RPBE//r2SCAN+rVV10 predicts that the reaction O-H* + O-ZnEt* → (O)2Zn* + C2H6 (later ligand exchange; following O-H* + ZnEt2 → O-ZnEt* + C2H6; the grafted Zn is bonded to one O and two OH of the surface) on hydroxyl-terminated β-Ga₂O₃(010), 5.8 terminal OH and 5.8 bridging OH per nm² (1.37 nm² cell) (remark: r2SCAN+rVV10 missed its lab check on barriers; a higher saddle may lie on the way) has an activation energy E_a of 1.51 eV and an activation energy of the reverse reaction starting from the adsorbed products of 1.76 eV. HSE06-D3(BJ)//r2SCAN+rVV10 gives the reaction N-H* + W(NtBu)2(NMe2)2 → N-W(NtBu)(NHtBu)(NMe2)2* (addition across a double bond) on NH₂/NH-terminated β-Si₃N₄(0001) (6.0 and 6.0 nm⁻², respectively) (1.50 nm² cell) (remark: not checked against measurements) a transition-state energy above the adsorbed reactants of 1.98 eV, a relative energy of the TS (separated reactants = 0) of 1.05 eV, a reverse barrier of 1.05 eV and an overall E_a (max. rise from any state to a later state) of 1.98 eV. RPBE//r2SCAN+rVV10 gives the etch step (*O)3SiF + ClF3(g) → (*O)2SiF2 + *OClF2 (ClF3 breaking the Si-O back bond) on amorphous SiO₂ with a surface F coverage of 4.1 nm⁻² (at the Si that starts bonded to F at 1.56, O at 1.61, O at 1.62 and O at 1.64 Å, whose 1.64 Å bond breaks, 1.45 nm² cell) (remark: r2SCAN+rVV10 missed its lab check on barriers; a lower path may exist; one patch of a glass that a learned potential made; one site of one small amorphous model; the surface is metastable, as it has a lower form) an intrinsic activation barrier (referenced to the adsorbed reactants) of 0.86 eV, a relative TS energy (separated reactants = 0) of 1.30 eV, a reverse barrier of 1.96 eV and an overall reaction barrier, taken as the greatest climb from any state to one after it of 1.30 eV. ωB97M-V//r2SCAN+rVV10 predicts that the reaction NH3(g) + H* → NH2* + H2(g) (exchange with a surface group; the molecule's H atom bonds to the surface group's H atom, and the rest of the molecule stays on the surface) at a surface In atom on InN (112̄0) surface, otherwise clean (1.40 nm² cell) (remark: not checked against measurements; a higher saddle may lie on the way; a lower path may exist; the barrier may be largely the molecule's release from another site; the saddle covers only a later part of the step) has a transition-state energy relative to the adsorbed state of 1.82 eV, a saddle-point energy relative to the separated reactants of 0.13 eV and an overall reaction barrier, maximum energy rise from any state to a subsequent state, including product desorption of 1.88 eV. HSE06-D3(BJ)//r2SCAN+rVV10 with a ωB97M-V cluster correction predicts that the etch step (*Ge)GeHCl2 + H2O(g) → *GeH + GeHCl2(OH)(g) (H2O breaking the last Ge-Ge back bond) on H-terminated Ge(111) (one H per surface Ge atom) (1.25 nm² cell) (remark: r2SCAN+rVV10 missed its lab check on barriers) has an intrinsic activation barrier (referenced to the adsorbed reactants) of 2.06 eV, a relative TS energy (separated reactants = 0) of 1.83 eV and a reverse barrier height measured from the adsorbed product state of 1.59 eV. rev-vdW-DF2//r2SCAN+rVV10 predicts that the reaction Si-H* + Al(OMe)3 → Si-Al(OMe)2* + MeOH (ligand exchange on a hydrogen-ended surface) on Si(100)-(2×1), with one H on each dimer atom (1.18 nm² cell) (remark: not checked against measurements) has a transition-state energy above the adsorbed reactants of 0.84 eV, a relative energy of the TS (separated reactants = 0) of 0.25 eV, an E_a,rev (from adsorbed products) of 0.82 eV and an effective barrier with desorption included (largest climb from any state to a later one along the reaction path) of 1.13 eV. RPBE//r2SCAN+rVV10 predicts that the etch step CH2F2(g) → CH2 (on 2 O) + 2 F (each on 1 Ti), with the surface's Ti-O and Ti-O parted (CH2F2 breaking its C-F bond) on anatase TiO₂(001) without adsorbates (1.28 nm² cell) (remark: not checked against measurements; the surface is metastable, as it has a lower form) has a ΔE‡ relative to the adsorbed state of 0.59 eV, a transition-state energy vs. reactants at infinite separation of 0.77 eV, a reverse barrier of 4.26 eV and an overall activation barrier (maximum energy increase from any state to a subsequent one) of 0.77 eV. HSE06-D3(BJ)//r2SCAN+rVV10 predicts that the etch step (*Si)SiCl3 + *Ge-Cl → *Si-*Ge + SiCl4(g), where the two that stay were already bonded before the step (SiCl4 leaving, with a neighbour's Cl; once the site has reacted with 2 HCl) on (100) surface of Si₀.₅Ge₀.₅ in the 2×1 reconstruction with one Cl at each end of every dimer (at the Si that starts bonded to Cl at 2.04, Cl at 2.04, Cl at 2.04 and Si at 2.38 Å, whose 2.38 Å bond breaks, 1.22 nm² cell) (remark: r2SCAN+rVV10 missed its lab check on barriers; includes the strain of a crowded layer; one random arrangement of the alloy) has a reaction barrier of 1.42 eV. r2SCAN+rVV10 predicts that the reaction O-Hf(OtBu)3* + H2O → O-Hf(OH)(OtBu)2* + tBuOH (co-reactant's ligand exchange; following O-H* + Hf(OtBu)4 → O-Hf(OtBu)3* + tBuOH; the grafted Hf is bonded to two O of the surface) on hydroxylated m-HfO₂(1̄11), OH_t = 2.3 nm⁻² and OH_br = 2.3 nm⁻² (t = terminal, br = bridging) (1.31 nm² cell) (remark: this method missed its lab check on barriers; a higher saddle may lie on the way; the barrier may be largely the molecule's release from another site; the saddle may be that of another motion) has a transition-state energy relative to the adsorbed state of 1.42 eV, a saddle-point energy relative to the separated reactants of 0.05 eV and an activation energy of the reverse reaction starting from the adsorbed products of 1.55 eV. HSE06-D3(BJ)//r2SCAN+rVV10 predicts that the ligand transfer O* + PF5 → O-PF4* + F*, which hands F to a top Zn atom (originally bonded to 3 O) on clean (101̄0)-oriented slab of wurtzite ZnO (1.34 nm² cell) (remark: not checked against measurements) has a ΔE‡ relative to the adsorbed state of 0.53 eV, a transition-state energy vs. reactants at infinite separation of -1.45 eV and a reverse barrier of 0.38 eV. PBE0-D3(BJ) on r2SCAN+rVV10 geometries gives the reaction Si-H + CH3OH → Si-OCH3 + H2 of one molecule with one Si-H bond in amorphous H₁₂Si₁₀₈ (a-Si:H, 10 at.% H) (at the bond with the lowest transition state found) (remark: barely checked against measurements; a learned potential made the glass; probably about 0.2 eV too low, to judge by coupled cluster on molecules) an E_a (from the molecule's lowest state next to the bond) of 1.44 eV. r2SCAN+rVV10 gives the reaction O-H* + O-Sn(OMe)3* → (O)2Sn(OMe)2* + MeOH (later ligand exchange; following O-H* + Sn(OMe)4 → O-Sn(OMe)3* + MeOH; the grafted Sn is bonded to one O and one OH of the surface) on hydroxylated rutile SnO2(110), with 4.7 terminal OH and 4.7 bridging OH per nm² (1.29 nm² cell) (remark: this method missed its lab check on barriers; a lower path may exist; sensitive to the slab's thickness; the starting surface has a lower form) an activation energy E_a of 0.51 eV, an activation energy of the reverse reaction starting from the adsorbed products of 0.36 eV and an overall reaction barrier, maximum energy rise from any state to a subsequent state, including product desorption of 1.06 eV. HSE06-D3(BJ)//r2SCAN+rVV10 predicts that the reaction O-H* + AlEt3 → O-AlEt2* + C2H6 (first ligand exchange) on hydroxylated monoclinic ZrO2(-111), with 4.5 bridging OH per nm² (1.33 nm² cell) (remark: r2SCAN+rVV10 missed its lab check on barriers) has a transition-state energy above the adsorbed reactants of 0.54 eV, a relative energy of the TS (separated reactants = 0) of -1.86 eV and an E_a,rev (from adsorbed products) of 2.04 eV. HSE06-D3(BJ)//r2SCAN+rVV10 gives the reaction PH3(g) → PH2* + H* (dissociative adsorption) at two neighbouring top atoms (bare C and bare C) on otherwise H-covered 4H-SiC(000-1) (0.98 nm² cell) (remark: r2SCAN+rVV10 missed its lab check on barriers; a spin crossing wasn't calculated) a transition-state energy relative to the adsorbed state of 0.02 eV, a saddle-point energy relative to the separated reactants of -1.91 eV and a reverse barrier of 2.36 eV. rev-vdW-DF2//r2SCAN+rVV10 gives the reaction Ga(CH3)3(g) → Ga(CH3)2* + CH3* (dissociative adsorption; Ga(CH3)2 goes to the P atom and CH3 to the In atom) at two top atoms that face each other across a trough (bare In and bare P) on clean InP(110) surface (1.47 nm² cell) (remark: r2SCAN+rVV10 missed its lab check on barriers) a transition-state energy above the adsorbed reactants of 0.07 eV, a relative energy of the TS (separated reactants = 0) of -0.95 eV, a reverse barrier of 0.02 eV and an overall E_a (max. rise from any state to a later state) of 0.07 eV. r2SCAN+rVV10 gives the etch step SF6(g) → F and SF5, at the surface (SF6 breaking its S-F bond) on bare cubic zinc-blende ZnS(110) (1.22 nm² cell) (remark: not checked against measurements; a lower path may exist; no saddle was found; other bonds change too) a ΔE‡ relative to the adsorbed state of 1.82 eV and an overall activation barrier (maximum energy increase from any state to a subsequent one) of 1.82 eV.